First-principles data

Calculations on the reaction O2* → 2 O* on Ru(10-15) precovered with 5.9 C2H5 per nm² (1.35 nm² cell) with optB88-vdW//rev-vdW-DF2 (remark: the same calculation in rev-vdW-DF2 missed its lab check on clean surfaces' barriers; the layer has a lower arrangement that the search missed; the layer rearranges into a higher form than its reference, and a lower one may exist; the search may have missed a lower arrangement of the layer) yield a coverage-induced shift of the transition-state energy from its clean-surface value, both relative to the gas phase of 0.84 eV.

With r2SCAN+rVV10//rev-vdW-DF2, we obtain for the reaction MoH2Cp2* + O* → MoH2(cyclo[CCHCHCHCH])(Cp)* + OH* on Mo(110) precovered with 11.4 O per nm² (in-plane cell area 1.75 nm²) (remark: the same calculation in rev-vdW-DF2 missed its lab check on clean surfaces' barriers; the layer has a lower arrangement that the search missed; the layer rearranges into a higher form than its reference, and a lower one may exist; it binds differently on the clean surface; the clean surface's cell may differ in width) a coverage-induced shift of the transition-state energy from its clean-surface value, both relative to the gas phase of 3.30 eV.

With r2SCAN+rVV10//rev-vdW-DF2, we obtain for the reaction H2* → 2 H* on Ir(111) precovered with 2.5 (MeCp) per nm² (in-plane cell area 1.61 nm²) (remark: the same calculation in rev-vdW-DF2 missed its lab check on clean surfaces' barriers; the saddle is mainly another motion than the bond's breaking; the clean surface's cell may differ in width; the clean surface's value is doubtful) a coverage-induced shift of the transition-state energy from its clean-surface value, both relative to the gas phase of 0.25 eV.

With rev-vdW-DF2, we obtain for the reaction Rh(acac)(cod)* → Rh(cod)* + acac* on Rh(111) precovered with 5.7 NH per nm² (1.57 nm² cell, acac: acetylacetonate, cod: 1,5-cyclooctadiene) (remark: this method missed its lab check on clean surfaces' barriers; it binds differently on the clean surface; the clean surface's value is doubtful) a coverage-induced shift of the transition-state energy from its clean-surface value, both relative to the gas phase of 2.11 eV.

With r2SCAN+rVV10//rev-vdW-DF2, we obtain for the reaction H2* → 2 H* on Ni/Si-terminated NiSi(111) precovered with 2.6 Si per nm² (in-plane cell area 1.16 nm²) (remark: the same calculation in rev-vdW-DF2 missed its lab check on clean surfaces' barriers; it binds differently on the clean surface) a coverage-induced shift of the transition-state energy from its clean-surface value, both relative to the gas phase of 0.35 eV.

With r2SCAN+rVV10//rev-vdW-DF2, we obtain for the reaction AlH3(N(CH3)3)* → AlH2(N(CH3)3)* + H* on Al-terminated RuAl(100) precovered with 2.5 acac per nm² (1.61 nm² cell, acac: acetylacetonate) (remark: the same calculation in rev-vdW-DF2 missed its lab check on clean surfaces' barriers; the clean surface's cell may differ in width) a coverage-induced shift of the transition-state energy from its clean-surface value, both relative to the gas phase of 0.16 eV.

Calculations on the reaction Ti(cyclo[CCHCHCHCH])* → Ti* + cyclo[CCHCHCHCH]* on Si-terminated C54-TiSi2(111) precovered with 2.2 Ti(Cp) per nm² (1.82 nm² cell) with optB88-vdW//rev-vdW-DF2 (remark: the same calculation in rev-vdW-DF2 missed its lab check on clean surfaces' barriers; only an estimate, as no saddle converged; the clean surface's cell may differ in width) yield a coverage-induced shift of the transition-state energy from its clean-surface value, both relative to the gas phase of 0.48 eV.

Calculations on the reaction Ni(iPr-amd)2* → Ni(CH3CH(CH3)NC(CH3)NC(CH3)CH3)(iPr-amd)* + H* on Al/Ni-terminated NiAl(110) precovered with 0.6 iPr-amd per nm² (1.64 nm² cell, iPr-amd: N,N'-diisopropylacetamidinate) with rev-vdW-DF2 (remark: this method missed its lab check on clean surfaces' barriers; the clean surface was searched harder than the layer; it binds differently on the clean surface) yield a coverage-induced shift of the transition-state energy from its clean-surface value, both relative to the gas phase of 0.94 eV.